crystal  space group  theory  formation energy per atom [eV atom⁻¹]
CaLa2N2  Immm  DFT (r2SCAN)  -1.1
In2Pu2Br7  Cmmm  r2SCAN+rVV10  -1.5